Computed values

| Formula | Case | Functional | Remark | Result |
|---|---|---|---|---|
| gaseous HfCp2Cl2 | name: dichlorobis(cyclopentadienyl)hafnium | binary-encounter-Bethe (BEB) theory on Hartree-Fock orbitals with an ωB97M-V threshold | not checked against measurements; Hartree-Fock's electronic state may differ from DFT's | total electron-impact ionization cross section at the peak 30.6 Å²; peak position of the electron-impact ionization cross section 73 eV |
| gaseous GeH3(CF3) | name: (trifluoromethyl)germane | binary-encounter-Bethe (BEB) theory on Hartree-Fock orbitals with an ωB97M-V threshold | not checked against measurements | total electron-impact ionization cross section at the peak 8.08 Å²; peak position of the electron-impact ionization cross section 94 eV |
| gaseous Ge(OH)(acac) | name: (acetylacetonato)(hydroxo)germanium | binary-encounter-Bethe (BEB) theory on Hartree-Fock orbitals with an ωB97M-V threshold | not checked against measurements | total electron-impact ionization cross section at the peak 18.2 Å²; peak position of the electron-impact ionization cross section 82 eV |
| gaseous SiMe3F | name: fluorotrimethylsilane | binary-encounter-Bethe (BEB) theory on Hartree-Fock orbitals with an ωB97M-V threshold | not checked against measurements | total electron-impact ionization cross section at the peak 12.4 Å²; peak position of the electron-impact ionization cross section 78 eV |
| gaseous SrH | name: strontium monohydride | binary-encounter-Bethe (BEB) theory on Hartree-Fock orbitals with an ωB97M-V threshold | not checked against measurements | total electron-impact ionization cross section at the peak 7.83 Å²; peak position of the electron-impact ionization cross section 28 eV |
| gaseous Mo(NMe2)3 | name: tris(dimethylamido)molybdenum | binary-encounter-Bethe (BEB) theory on Hartree-Fock orbitals with an ωB97M-V threshold | not checked against measurements; Hartree-Fock's electronic state may differ from DFT's | total electron-impact ionization cross section at the peak 28.3 Å²; peak position of the electron-impact ionization cross section 76 eV |
| gaseous Mo(cod)(CO)2 | name: dicarbonyl(1,5-cyclooctadiene)molybdenum | binary-encounter-Bethe (BEB) theory on Hartree-Fock orbitals with an ωB97M-V threshold | not checked against measurements; Hartree-Fock's electronic state may differ from DFT's | total electron-impact ionization cross section at the peak 30.4 Å²; peak position of the electron-impact ionization cross section 76 eV |
| gaseous HO2 | name: hydroperoxyl radical | binary-encounter-Bethe (BEB) theory on Hartree-Fock orbitals with an ωB97M-V threshold | - | total electron-impact ionization cross section at the peak 3.14 Å² |